DFT results

one Xe atom on free-standing monolayer 1H-MoS2 with a hole of one ring (three Mo and three S columns), at the vdW adsorption minimum
functional: HSE06-D3(BJ) on r2SCAN+rVV10 geometries
calculated E_gap(Γ) for a sheet supercell of 72 atoms: 0.69 eV

unmodified AlN (101̄0) surface, ordered monolayer of the amine C18H39N (R-NH2 → RNH2*, R = octadecyl), 3.24 molecules per square nanometre, with 1 in the computational cell
functional: BEEF-vdW on rev-vdW-DF2 geometries
remark: not checked against measurements; protons moved, so the layer isn't quite the equation's product
SAM formation energy per molecule vs the unfunctionalized surface and gas-phase precursor (negative if exothermic): -3.46 eV

the reaction AlH3(N(CH3)3)* → AlH3* + N(CH3)3* on Al/Co-terminated CoAl(110) precovered with 14.3 Al per nm², 0.91 nm² cell
functional: r2SCAN+rVV10//rev-vdW-DF2
remark: the same calculation in rev-vdW-DF2 missed its lab check on clean surfaces' barriers; the clean surface was searched harder than the layer; the slab's lower magnetic state isn't used
ETS(covered) − ETS(clean), both relative to the gas phase: 2.05 eV

SiC (P63mc), C on Si's site at the C core of the basal 30° Shockley partial, 4H polytype, Burgers vector 1/3⟨1-100⟩, line along ⟨11-20⟩, glide plane (0001), core structure: glide set, with its core atoms paired along the line, one defect per 12.3 Å of line
functional: HSE06 on r2SCAN geometries
remark: the same calculation in r2SCAN missed its lab check in Si
defect–dislocation binding energy for q = 0, positive for attraction: 0.64 eV

the reaction CH3CH2OH* → CH3CH2O* + H* on Mo(110) precovered with 2.3 acac per nm², 1.75 nm² cell, acac: acetylacetonate
functional: r2SCAN+rVV10//rev-vdW-DF2
remark: the same calculation in rev-vdW-DF2 missed its lab check on clean surfaces' barriers; the layer has a lower arrangement that the search missed; the barrier may be too high, as the path starts above the reactants' lowest state; any barrier to entering the layer is left out
apparent activation energy relative to the gas-phase reactant: -0.48 eV

rearranged form of fluorinated wurtzite ZnO(10-10), with F, recoil ejection of ZnF from the surface, kick along the outward normal to the group ZnF as a whole with ligands that it shared with its neighbours, which has 3 Zn-F, 1 Zn-O and 1 F-Zn bonds to the surface and whose Zn lies 1.34 Å below the highest atom, 1.34 nm² cell at 0 K, one trajectory after a recoil of 6.119 eV
functional: r2SCAN molecular dynamics
remark: may be off, as the trajectory didn't conserve energy well
net potential-energy increase ΔEp after 15.28 fs: 1.13 eV
net potential-energy increase ΔEp after 32.36 fs: 2.08 eV
net potential-energy increase ΔEp after 53.36 fs: 2.95 eV
net potential-energy increase ΔEp after 74.36 fs: 3.13 eV
net potential-energy increase ΔEp after 104.36 fs: 4.11 eV
net potential-energy increase ΔEp after 146.36 fs: 4.81 eV

grain-boundary diffusion of C along the (101̄3)[12̄10] symmetric tilt boundary of hcp Ru
functional: PBEsol
remark: the same calculation in r2SCAN missed its lab check
ΔE_sub of C relative to the most stable C state there: 2.84 eV
relative energy of interstitial C, referenced to the most stable C state there: 0.00 eV

clean Rh(111) surface, C atom (in C2H6Al; bonded to 3 H and Al, and to Rh of the surface) of the adsorbed product of the step AlMe3 → AlMe2* + Me*, surface coverage 1.01 nm⁻²
functional: RPBE ΔSCF on r2SCAN+rVV10 geometries
remark: its lab check passed, but had no case like this; the product may have lower forms
C 1s core-level binding energy relative to EF (calibrated against one experimental peak): 283.63 eV

amorphous In-Zn oxide (In:Zn = 1:1), In atom (bonded to 6 O; to 5 O without the defect; 2.89 Å from the defect) at interstitial H (charge +1; as a hydroxyl; nearest metals In at 2.6 Å, In at 2.7 Å, In at 2.7 Å, In at 2.8 Å and In at 2.9 Å)
functional: HSE06 on r2SCAN geometries
remark: such values missed their lab check, which had only other elements; a learned potential made the glass; the sign means little, as η is near 1
¹¹⁵In nuclear quadrupole coupling constant (C_Q): -180 MHz

NbP (I4₁md, tetragonal), free-standing 0.67 nm thick (100) film, slab of 4 atomic layers, ordered F adlayer (2.6 atoms/nm²) on the top surface, 300 K, transport along [010]
functional: PBEsol + non-self-consistent spin-orbit coupling on rescaled r2SCAN geometries
remark: not checked against measurements
ballistic Landauer conductance per unit width at μ − EF = -0.2 eV: 3.83 G₀/nm
ballistic Landauer conductance per unit width at μ − EF = -0.1 eV: 3.29 G₀/nm
ballistic Landauer conductance per unit width at μ − EF = +0.1 eV: 3.71 G₀/nm
ballistic Landauer conductance per unit width at μ − EF = +0.2 eV: 3.06 G₀/nm

a-In–Ga–Zn–O with cation ratio In:Ga:Zn = 1:4:1, O atom (bonded to 1 In and 2 Ga; 3.37 Å from the defect) at an O vacancy (charge +2; the missing O was bonded to 3 Ga; nearest metals Ga at 1.6 Å, Ga at 2.3 Å, Ga at 3.0 Å, Ga at 3.2 Å and Ga at 3.3 Å)
functional: r2SCAN
remark: not checked against measurements; a learned potential made the glass; includes a lasting rearrangement of the glass; without the cell's charged background, about 0.2 eV higher per unit of positive charge; with the core hole its sign may differ
initial-state O 1s core-level binding energy shift relative to the O average in the defect-free film: -0.23 eV
initial-state ΔBE(O 1s) vs. the same atom without the defect: -0.10 eV

amorphous In-Ga-Zn oxide (In:Ga:Zn = 1:1:2), O atom (of a hydroxyl; neighbours Zn at 2.08 Å (which has 5 O), In at 2.10 Å (5 O), Zn at 2.22 Å (4 O); H at 1.016 Å; 1.02 Å from the defect) at interstitial H (charge -1; as a hydroxyl; nearest metals Zn at 2.2 Å, In at 2.4 Å, Zn at 2.4 Å, Zn at 2.7 Å and Zn at 3.0 Å)
functional: LAK ΔSCF on r2SCAN geometries
remark: a learned potential made the glass; it may ionize in a larger cell; metals trap two of the electrons, and in HSE06 such forms are almost never as stable as charge +1; without the cell's charged background, about 0.2 eV higher per unit of positive charge
ΔBE(O 1s) relative to the O mean in the defect-free film: 0.24 eV

(111) facet of CaF₂, reaction Ca* + 2 F* + 2 HCOOH(g) → Ca vacancy + Ca(HCOO)2(g) + 2 HF(g) at a top Ca atom (originally bonded to 7 F), A = 1.52 nm² per surface cell
functional: RPBE//r2SCAN+rVV10
remark: r2SCAN+rVV10 missed its lab check on which materials etch
total reaction energy per atom removed: 4.19 eV

decomposition of chemisorbed or physisorbed CHCNH₂ to surface-bound CHCNH and H on Co/Si-terminated CoSi₂(110)
functional: RPBE//rev-vdW-DF2
Ea from the adsorbed reactant: 1.46 eV
apparent activation energy relative to the gas-phase reactant: -0.66 eV

gas-phase adduct of Mo(NH₂)Cl₄ with NH₃ preceding protonolysis to Mo(NH₂)₂Cl₃ and HCl, S = 1/2
functional: PBE0-D3(BJ)//ωB97X-D3(BJ)
remark: not checked against measurements
relative enthalpy at 298 K (vs. separated reactants): -92.4 kJ mol⁻¹

rutile O₂Sn, Pd dopant on a Sn site, overall spin moment 0 μB when the defect charge is 0, 1 μB when it is -1
functional: r2SCAN + one-dimensional multiphonon theory with HSE06 coupling
remark: one charge would lose its carrier to a band; such values missed their lab check badly, and real capture can be far faster
electron-capture cross section of the 0 charge state at 300 K, direct multiphonon process: 1.2e-23 cm²

a-InGaZnO₄ with 6.9 surface OH sites per nm², band of the antisymmetric deformation of SiH3 bonded to O (mixed with the umbrella of SiH3 bonded to O; Si-O stretch of O bonded to Ga and Si; the higher in wavenumber of 2 such; one mode per cell) at the reacting site before the step O-SiH3* + H2O → O-SiH2(OH)* + H2 (earlier: SiH3(NiPr2) binds at O-H and loses NiPr2 as HNiPr2), A_cell = 1.2 nm²
functional: PBEsol
remark: such values missed their lab check in r2SCAN+rVV10; one small patch, and a learned potential made the glass
harmonic frequency ω: 939 cm⁻¹

CH₃N on Pt(111)
functional: rev-vdW-DF2
Bader charge on the adsorbate (net): -0.32 e
ΔΦ upon adsorption (1 adsorbate per 1.29 nm²): -0.54 eV
upper end of the adsorbate's harmonic vibrational spectrum: 3008 cm⁻¹

Co/Ta(110), single adatom at a close-packed step
functional: PBEsol
remark: functionals disagree on its spin
energy change for attachment to the step from the lower terrace, relative to the terrace site: -0.658 eV

diffusion of the pair of substitutional S and a vacancy on Al sites along the coincidence interface of Al3Sc(111) with Ti(0001), surface cell ratio 1:4, misorientation 0°, Ti strain ε1 = -1.6%, ε2 = -1.6%
functional: RPBE
remark: the same calculation in r2SCAN missed its lab check; an idealized interface
migration activation energy Ea,m parallel to [101̄]: 1.27 eV
migration activation energy Ea,m parallel to [1̄21̄]: 1.27 eV
lowest-direction migration energy relative to bulk: 0.04 eV
migration barrier in the easiest direction minus the bulk's, plus the segregation energy: -0.71 eV

a-In–Ga–Zn–O with cation ratio In:Ga:Zn = 2:3:1, mean spectrum of 8 random O atoms, quenched sample no. 4, free of defects, convolved with a 1 eV broadening function, energies calibrated on the observed peak of ZnO
functional: LAK with a full core hole on r2SCAN geometries
remark: not checked against measurements; a learned potential made the glass
O K-edge absorption cross section at the 1st of 2 peaks: 0.80 Mb
maximum cross-section σ_max of O K-edge absorption peak 2 of 2: 0.86 Mb

transition state of the gas-phase ligand exchange Ti(CH3)CpCl2 + Al(CH3)3 → Ti(CH3)2CpCl + Al(CH3)2Cl, reaction step 2 of 2 on the singlet potential energy surface
functional: ωB97X-D3(BJ)
magnitude of the imaginary vibrational frequency: 61 cm⁻¹
r(Ti–H) for the extra bond linking the two reactants: 2.26 angstrom
MBO of the extra Ti–H bond between the two reactants: 0.14
Σq_Hirshfeld (atoms of reactant 1): -0.01 e

uncovered InP(110) surface, reaction Si2Cl6 → SiCl3* + SiCl3* (dissociative adsorption; SiCl3 = trichlorosilyl), lateral cell area of 1.47 nm²
functional: HSE06-D3(BJ)//r2SCAN+rVV10
remark: not checked against measurements
energy of reaction, from isolated reactants to product: -2.11 eV

C at an interstitial site near the interface between (112̄0)-oriented 4H-SiC and its SiO₂ overlayer, 4H-SiC side of interface 2, 6.3 Å deep, C_1Si_2 in the +2 state, C_1Si_3 in the -2 state
functional: HSE06
remark: one site in one model
net spin magnetic moment in charge state +2: 0.00 μ_B
shortest interatomic distance from the C atom to a bonded neighbor, C, charge state +2: 1.257 angstrom
IAO-based partial atomic charge on C at total charge +2: -0.30 e

amorphous GeS₂ network, reaction Ge-S + H2S → Ge-SH + H-S of one molecule with one Ge-S bond, reactant complex, one 2.42 Å Ge–S bond chosen for a low-energy product, attacked Ge bonded to 2 S, leaving S bonded to 2 Ge at 89° to the reacting bond
functional: r2SCAN+rVV10
remark: a learned potential made the glass
d(Ge–S) between the attacked and leaving atoms: 2.41 angstrom
Ge–S_mol distance at the attacked Ge: 2.51 angstrom
d(S_molecule–H_transferred): 1.35 angstrom
leaving S–transferred H separation: 2.48 angstrom

monoclinic ZrO2 (P21/c), Ta on Zr's site next to a vacancy of O, charge 0, spin 1/2, on the O site with 4 Zr at a mean 2.21 Å, about C1 symmetry, nucleus: Zr with 7 O at 2.04 to 2.27 Å, 3.58 Å from the atom with the most spin
functional: DD-PBE0 on HSE06 geometries
remark: hardly checked against measurements for such a metal; the isotropic part is numerically unsure by about 3 MHz; the isotropic part lacks core polarization
isotropic ⁹¹Zr HFCC: -5.42 MHz

zincblende GaSb, Mn dopant on a Ga site, charge state -1, 5 unpaired electrons, free-carrier scattering neglected, defect concentration 1 × 10²⁰ cm⁻³
functional: PBEsol (partly with r2SCAN force constants) + T-matrix and Boltzmann transport
remark: the same calculation in r2SCAN missed its lab check on dopants that give free carriers; leaves out scattering by the defect's spin or reorientation; the host's gap nearly or wholly closes in this functional
lattice thermal conductivity at 300 K with defect scattering from the mass difference only: 29.5 W/(m·K)

the reaction SiH4* + Br* → SiH3* + HBr* on Si-terminated Mo3Si(110) precovered with 7.4 Br per nm², 1.35 nm² cell
functional: optB88-vdW//rev-vdW-DF2
remark: the same calculation in rev-vdW-DF2 missed its lab check on clean surfaces' barriers; the layer rearranges into a higher form than its reference, and a lower one may exist; an adsorbed state may be short-lived; the barrier may be too high, as the path starts above the reactants' lowest state; only an estimate, as no saddle converged
reverse activation barrier from the separately adsorbed products: 3.06 eV

a-In–Ga–Zn–O with cation ratio In:Ga:Zn = 5:1:6, In atom (bonded to 5 O; 3.96 Å from the defect) at interstitial H (charge +1; as a hydroxyl; nearest metals Zn at 2.4 Å, Zn at 2.4 Å, In at 2.6 Å, Ga at 2.7 Å and In at 2.9 Å)
functional: HSE06 on r2SCAN geometries
remark: such values missed their lab check, which had only other elements; a learned potential made the glass
¹¹⁵In nuclear quadrupole coupling constant (C_Q): 144 MHz

MoP (P-6m2), free-standing 0.65 nm thick (11-20) film, 4 atomic layers, with 5.6 Cl atoms/nm² adsorbed in an ordered layer on the top face
functional: PBEsol on rescaled r2SCAN geometries
remark: not checked against measurements; the adsorbed atoms are so close that they probably repel and overlap
adsorption energy per Cl atom relative to ½ Cl₂ (negative = bound, no ZPE): -2.63 eV

amorphous HfSiO₄ network, reaction Hf-O + H2S → Hf-SH + H-O of one molecule with one Hf-O bond, at one 2 Å bond picked for a low transition state, with the attacked Hf bonded to 6 O, and the leaving O to 1 Si and 1 Hf at an angle of 164° to the bond, before the molecule comes
functional: r2SCAN+rVV10
remark: a learned potential made the glass
Bader charge on the attacked Hf atom: 2.65 e
leaving O Bader charge: -1.49 e

bixbyite In₂O₃, H–C complex (Hᵢ–C(O)), charge 0, spin 1/2, about C1 symmetry, nucleus: C with 1 H at 1.10 Å and 4 In at 2.16 to 2.48 Å, part of the defect and with the most spin
functional: HSE06
remark: this charge is never the stable one
¹³C Fermi contact term a: 58.3 MHz
dipolar part of the ¹³C hyperfine interaction, (A∥ − A_iso)/2: 59.7 MHz
Voronoi spin population of the atom: 0.651 electrons
site-projected net spin of s character (PAW sphere): 0.020 electrons
PAW-sphere p spin population of the atom: 0.338 electrons